Computed values

Compound  Space group  Theory  Result
HfNiGa2  Cmcm  r2SCAN meta-GGA  11 component of the elastic stiffness tensor in Voigt notation 258 GPa; 12 component of the elastic stiffness tensor in Voigt notation 72.9 GPa; 13 component of the elastic stiffness tensor in Voigt notation 142 GPa; 22 component of the elastic stiffness tensor in Voigt notation 277 GPa; 23 component of the elastic stiffness tensor in Voigt notation 88.6 GPa; 33 component of the elastic stiffness tensor in Voigt notation 222 GPa
YMg2Pd9  P4/mmm  r2SCAN meta-GGA  ħω_p 4.33 eV; rms Fermi velocity ⟨v_F²⟩^(1/2) 3.50 ×10⁵ m/s; product of resistivity and mean free path 11.5 ×10⁻¹⁶ Ω m²; smallest principal plasma frequency 4.00 eV; plasma frequency along the direction where it is highest 4.48 eV; electrical resistivity times electron mean free path (ρ·λ) for transport along the best axis 11.0 ×10⁻¹⁶ Ω m²
CrMnP$_2$  P2$_1$/m  r2SCAN meta-GGA  average volume per atom 14 Å^3/atom
RhCu  R$\bar{3}$m  r2SCAN meta-GGA  density of electronic states at ε$_F$ 1.13 per eV per atom